DFT results

## hydroxylated α-Al$_{2}$O$_{3}$ (0001) facet with bridge-bonded OH at a surface concentration of 15.3/nm², C atom (in a molecule with no bond to the surface; bonded to 2 H and 2 C; one of 2 alike) of intact adsorbed trimethyl(pyrrolidino)silane, surface coverage 0.73 nm⁻²
HSE06 ΔSCF on r2SCAN+rVV10 geometries results
remark: not checked against measurements
core-level C 1s binding-energy shift (relative to C bonded to 2 H and 2 C in gaseous SiMe3(NC4H8)): -0.90 eV

## bare Si(100), with buckled dimers (p(2×2)), C atom (bonded to 3 H and Pt; C-Pt 2.05 Å) of intact adsorbed Pt(MeCp)Me3, coverage 0.85 per nm²
PBEsol ΔSCF on r2SCAN+rVV10 geometries results
remark: not checked against measurements; partly dissociated, with a bond stretched by over 18%; at best metastable, as a reacted form is lower
core-level C 1s binding-energy shift (relative to C bonded to 3 H and Pt in gaseous Pt(MeCp)Me3): -0.67 eV

## α-cristobalite SiO2(101) with 4.9 single silanols per nm², C atom (in C3NiO3; bonded to O and Ni; one of 3 alike) of the adsorbed product of the step Ni(CO)4 → Ni(CO)3* + CO, coverage 0.61 per nm²
PBEsol ΔSCF on r2SCAN+rVV10 geometries results
remark: not checked against measurements; the product may have lower forms; less sure, as electrons probably drifted into a level that the hole pulls down
C 1s CLS vs. gaseous Ni(CO)$_{4}$ (C site bonded to O and Ni): -1.14 eV

## Mo(110), with half a layer of O in threefold hollows (2×1), C atom (in C6H14N; bonded to H, N and 2 C; C-N 1.49 Å, C-C 1.53 to 1.54 Å) of the adsorbed product of the step SiH3(NiPr2) → SiH3* + NiPr2*, coverage 0.89 per nm²
r2SCAN ΔSCF on r2SCAN+rVV10 geometries results
remark: not checked against measurements; the product may have lower forms
core-level C 1s binding-energy shift (relative to C bonded to H, N and 2 C in gaseous SiH3(NiPr2), after adding the adsorbate-free surface's work function): -1.08 eV
initial-state part of the C 1s shift (relative to C bonded to H, N and 2 C in gaseous SiH3(NiPr2), after adding the adsorbate-free surface's work function): 1.49 eV
final-state (screening) part of the C 1s shift (relative to C bonded to H, N and 2 C in gaseous SiH3(NiPr2), after adding the adsorbate-free surface's work function): -2.57 eV

## SiO2 on the polar faces of 4H-SiC, C atom (bonded to 1 H at 1.08 Å and 3 Si at 1.86 to 1.87 Å; bonded to the added H; 3.9 Å into the 4H-SiC from the interface at the Si face (0001) of 4H-SiC) at a Si vacancy with added 3 H (charge 0; spin moment 1 μB; 3.1 Å into the 4H-SiC from the interface at the Si face (0001) of 4H-SiC) in a stack
HSE06 ΔSCF results
remark: atoms' shifts narrowly missed their lab check; one small model of the interface; the mean of any spin-split line
C 1s chemical shift relative to the same atom in the absence of the defect: 0.01 eV

## monoclinic ZrO2 (space group P21/c), C on O's site next to Sr on Zr's site, charge +2, on the O site with 3 Zr at 2.05 to 2.16 Å, atom: C with 2 O at 1.31 to 1.32 Å and 2 Zr at 2.36 to 2.64 Å, part of the defect
PBEsol ΔSCF on r2SCAN geometries results
remark: such values missed their lab check; less sure, as charge may have moved towards the hole
C 1s core-level shift with respect to the carbon interstitial in the +4 charge state: -3.50 eV

## H-covered Ge(100)-p(2×1) with all dimers doubly occupied (one H per dimer Ge), C atom (in C4H10AlO; bonded to H, O and 2 C) of the adsorbed product of the step Ge-H* + AlMe2(OiPr) → Ge-AlMe(OiPr)* + CH4, surface coverage 0.78 nm⁻²
HSE06 ΔSCF on r2SCAN+rVV10 geometries results
remark: not checked against measurements; the product may have lower forms
C 1s XPS chemical shift vs. C bonded to H, O and 2 C in gaseous dimethylaluminium isopropoxide: -1.06 eV

## clean β-Si$_{3}$N$_{4}$(10-10) surface, C atom (bonded to 3 H and N; one of 2 alike) of intact adsorbed SiMe3(NMe2), surface coverage 0.76 nm⁻²
HSE06 ΔSCF on r2SCAN+rVV10 geometries results
remark: not checked against measurements; a bond of the surface opens
C 1s binding energy shift vs. C bound to 3 H and N in gas-phase DMATMS: 1.12 eV

## AlN(0001), with three F for every four top Al atoms, C atom (bonded to 2 H, C and Zn, and to Al of the surface; C-C 1.57 Å, C-Zn 1.96 Å, C-surface Al 2.20 Å) of intact adsorbed ZnEt2, coverage 1.00 per nm²
PBEsol ΔSCF on r2SCAN+rVV10 geometries results
remark: not checked against measurements; the slab has an unscreened polarization field; at best metastable, as a reacted form is lower; a bond of the surface opens
C 1s core-level shift vs. C bonded to 2 H, C and Zn in gas-phase ZnEt2: 0.76 eV

## O(2×2)/Ru(0001) surface with hcp-site O at 1/4 ML coverage, C atom (in C14H17Ru; bonded to H, 2 C and Ru, and to Ru of the surface) of the adsorbed product of the step Ru(EtCp)2 → C14H17Ru* + H* (Ru(EtCp)2 dissociates at a C-H bond of an ethyl's CH3), surface coverage 0.99 nm⁻²
r2SCAN ΔSCF on r2SCAN+rVV10 geometries results
remark: not checked against measurements; the product may have lower forms
core-level C 1s binding-energy shift (relative to C bonded to H, 2 C and Ru in gaseous Ru(EtCp)2, the lower in binding energy of 2 such, after adding the adsorbate-free surface's work function): -0.13 eV
initial-state part of the C 1s shift (relative to C bonded to H, 2 C and Ru in gaseous Ru(EtCp)2, the lower in binding energy of 2 such, after adding the adsorbate-free surface's work function): 1.81 eV
final-state (screening) part of the C 1s shift (relative to C bonded to H, 2 C and Ru in gaseous Ru(EtCp)2, the lower in binding energy of 2 such, after adding the adsorbate-free surface's work function): -1.94 eV

## chlorine-passivated Si$_{0.5}$Ge$_{0.5}$(100)-2×1 surface (one Cl on each dimer atom), C atom (in C2H6, which has no bond to the surface; bonded to 3 H and C; one of 2 alike) of reacted InMe3 (split into CH3ClIn (with Cl from the slab, on Si) and C2H6 (with no bond to the surface)), surface coverage 0.82 nm⁻²
HSE06 ΔSCF on r2SCAN+rVV10 geometries results
remark: not checked against measurements; one random arrangement of the alloy; other products may be lower
shift in carbon 1s binding energy from that of carbon bonded to 3 H and In in trimethylindium vapour: 0.32 eV

## monoclinic HfO$_{2}$(001) hydroxylated to 7.6 bridged OH groups/nm², C atom (in C4HF6; bonded to 2 F and C, and to O of the surface) of reacted hexafluorobutadiene (turned into C4HF6 (with H from the slab, on Hf and O)), surface coverage 0.95 nm⁻²
HSE06 ΔSCF on r2SCAN+rVV10 geometries results
remark: not checked against measurements; other products may be lower
ΔBE(C 1s) vs. C bonded to 2 F and C in C$_{4}$F$_{6}$(g): 0.69 eV

## bare Cu(111) slab, C atom (bonded to 3 H and C; one of 4 alike) of intact adsorbed (di-sec-butylamino)silane, surface coverage 1.14 nm⁻²
PBEsol ΔSCF on r2SCAN+rVV10 geometries results
remark: not checked against measurements; the hole is probably overscreened in this small cell
core-level C 1s binding-energy shift (relative to C bonded to 3 H and C in gaseous SiH3(NsBu2), a mean over 4 such atoms, after adding the adsorbate-free surface's work function): -0.38 eV

## bare C54-TiSi2(001), C atom (bonded to 3 H and N; one of 8 alike) of intact adsorbed Zr(NMe2)4, coverage 0.64 per nm²
PBEsol ΔSCF on r2SCAN+rVV10 geometries results
remark: not checked against measurements; the thin slab distorts; the surface is metastable, as it has a lower form; a bond of the surface opens
core-level C 1s binding-energy shift (relative to C bonded to 3 H and N in gaseous Zr(NMe2)4, a mean over 8 such atoms, after adding the adsorbate-free surface's work function): -1.21 eV

## bare W(110) slab, C atom (in C5H5; bonded to H and 2 C, and to W of the surface; C-C 1.47 to 1.49 Å, C-surface W 2.13 Å; one of 2 alike) of the adsorbed product of the step CoCp2 → Co(C5H5)* + C5H5*, surface coverage 0.88 nm⁻²
RPBE ΔSCF on r2SCAN+rVV10 geometries results
remark: not checked against measurements; the product may have lower forms
E$_{B}$(C 1s) + Φ(adsorbate-free surface) − E$_{B}$(C 1s of C bonded to 4 H in gas-phase CH$_{4}$): -2.44 eV

## bare Ta(110) slab, C atom (in C6H18N3Si; bonded to 3 H and N; 5.1 Å above the adsorbate-free surface's top heavy atom; one of 5 alike) of reacted SiH(NMe2)3 (split into C6H18N3Si (on Ta) and H (on Ta)), surface coverage 0.81 nm⁻²
r2SCAN ΔSCF on r2SCAN+rVV10 geometries results
remark: not checked against measurements; other products may be lower; the hole is probably overscreened in this small cell; a charge-transfer final state, so the main line may lie higher
ΔBE(C 1s) vs. C bonded to 3 H and N in SiH(NMe2)3(g) (adsorbate-free surface work function added): 0.03 eV
final-state (screening) part of the C 1s shift (relative to C bonded to 3 H and N in gaseous SiH(NMe2)3, after adding the adsorbate-free surface's work function): -1.61 eV

## bare NiSi (010) substrate (Pnma axes, b < a, c), C atom (bonded to 3 H and C; one of 2 alike) of intact adsorbed SiH3(NEt2), surface coverage 0.89 nm⁻²
r2SCAN ΔSCF on r2SCAN+rVV10 geometries results
remark: not checked against measurements; the thin slab distorts; the surface is metastable, as it has a lower form
core-level C 1s binding-energy shift (relative to C bonded to 3 H and C in gaseous SiH3(NEt2), after adding the adsorbate-free surface's work function): -0.64 eV
initial-state part of the C 1s shift (relative to C bonded to 3 H and C in gaseous SiH3(NEt2), after adding the adsorbate-free surface's work function): 1.36 eV
final-state (screening) part of the C 1s shift (relative to C bonded to 3 H and C in gaseous SiH3(NEt2), after adding the adsorbate-free surface's work function): -2.00 eV

## bare GaAs (110) substrate, C atom (bonded to 2 H, C and Al, and to Ga of the surface) of intact adsorbed AlEt3, surface coverage 0.74 nm⁻²
PBEsol ΔSCF on r2SCAN+rVV10 geometries results
remark: not checked against measurements; partly dissociated, with a bond stretched by over 18%
ΔBE(C 1s) vs. C bonded to 2 H, C and Al in AlEt3(g): -0.34 eV

## bare TiN (100) substrate, C atom (bonded to F, and to N and 2 Ti of the surface) of intact adsorbed CF, surface coverage 0.86 nm⁻²
r2SCAN ΔSCF on r2SCAN+rVV10 geometries results
remark: not checked against measurements; at best metastable, as a reacted form is lower
E$_{B}$(C 1s) + Φ(adsorbate-free surface) − E$_{B}$(C 1s of C bonded to 4 H in gas-phase CH$_{4}$): -3.17 eV
C 1s binding-energy shift excluding final-state relaxation, with the pre-adsorption surface work function added (reference: C bonded to 4 H in gas-phase CH$_{4}$): 1.63 eV
final-state (FS) term of the C 1s CLS (ref. C bound to 4 H in CH$_{4}$ gas, adsorbate-free surface WF added): -4.80 eV

## clean hexagonal La$_{2}$O$_{3}$(0001), C atom (bonded to 3 H and N; one of 8 alike) of intact adsorbed Hf(NMe2)4, surface coverage 0.83 nm⁻²
r2SCAN ΔSCF on r2SCAN+rVV10 geometries results
remark: not checked against measurements; a little less sure, as it converged slowly
core-level C 1s binding-energy shift relative to C bonded to 3 H and N in gaseous Hf(NMe2)4, a mean over 8 such atoms: -0.84 eV
final-state part of the C 1s binding-energy shift vs. the mean of 8 C atoms bonded to 3 H and N in gas-phase Hf(NMe2)4: -1.07 eV

## bare Ir(111) slab, C atom (in C9H15Pt; bonded to H, 2 C and Pt, and to Ir of the surface; one of 2 alike) of the adsorbed product of the step Pt(MeCp)Me3 → C9H15Pt* + H* (Pt(MeCp)Me3 dissociates at a C-H bond of the ring's methyl), surface coverage 0.98 nm⁻²
r2SCAN ΔSCF on r2SCAN+rVV10 geometries results
remark: not checked against measurements; the product may have lower forms
core-level C 1s binding-energy shift (relative to C bonded to H, 2 C and Pt in gaseous Pt(MeCp)Me3, C-C 1.43 Å, C-Pt 2.33 Å, after adding the adsorbate-free surface's work function): 0.23 eV
initial-state part of the C 1s shift (relative to C bonded to H, 2 C and Pt in gaseous Pt(MeCp)Me3, C-C 1.43 Å, C-Pt 2.33 Å, after adding the adsorbate-free surface's work function): 2.38 eV
final-state (screening) part of the C 1s shift (relative to C bonded to H, 2 C and Pt in gaseous Pt(MeCp)Me3, C-C 1.43 Å, C-Pt 2.33 Å, after adding the adsorbate-free surface's work function): -2.15 eV

## bare In$_{0.5}$Ga$_{0.5}$As (110) substrate, C atom (bonded to O and 2 C; one of 2 alike) of intact adsorbed acetylacetone (enol), surface coverage 0.69 nm⁻²
r2SCAN ΔSCF on r2SCAN+rVV10 geometries results
remark: not checked against measurements; the alloy is an ordered stand-in; less sure, as electrons probably drifted into a level that the hole pulls down
core-level C 1s binding-energy shift relative to C bonded to O and 2 C in gaseous Hacac, C-O 1.25 Å, C-C 1.43 to 1.50 Å: -1.08 eV
final-state (screening) part of the C 1s shift (relative to C bonded to O and 2 C in gaseous Hacac, C-O 1.25 Å, C-C 1.43 to 1.50 Å): -2.73 eV

## fluorinated (111) surface of cubic bixbyite Y$_{2}$O$_{3}$ with 3.1 bridging F atoms per nm², C atom (in CHO2; bonded to H and 2 O) of reacted HCOOH (split into CHO2 (on Y) and H (on O)), surface coverage 0.52 nm⁻²
r2SCAN ΔSCF on r2SCAN+rVV10 geometries results
remark: not checked against measurements; other products may be lower; less sure, as electrons probably drifted into a level that the hole pulls down
ΔBE(C 1s) vs. C bonded to H and 2 O in HCOOH(g): -2.27 eV
final-state (screening) contribution to the C 1s binding-energy shift relative to C bonded to H and 2 O in gaseous HCOOH: -2.06 eV

## molybdenite (MoS$_{2}$) (space group P6$_{3}$/mmc, No. 194), Cl–C complex (ClS–CS), 2H polytype, at the measured lattice, charge -1, atom: C with 3 Mo at 1.99 to 2.00 Å, part of the defect
HSE06 ΔSCF on r2SCAN geometries results
remark: such values missed their lab check
C 1s core-level binding energy shift relative to substitutional C on the S site in charge state -2: 0.63 eV